crystal  symmetry  method  result
HfAg2Te3  C2/m, no. 12  r2SCAN+rVV10  density 7.82 g/cm3; signed distance to the hull of all other phases (positive above) 23 meV per atom; cohesive energy per atom 3.93 eV atom⁻¹
Dion–Jacobson layered perovskite Nb2LaCsO7  -  DFT-PBE  density 5.33 g/cm3; signed distance to the hull of all other phases (positive above) 26 meV per atom; cohesive energy per atom 6.54 eV atom⁻¹
MgKI3  P63/mmc, no. 194  r2SCAN+rVV10  formation energy -1.35 eV atom⁻¹
TiHfSr2O6  P4/mbm, no. 127  DFT (r2SCAN)  magnetization M 0.00 μB/atom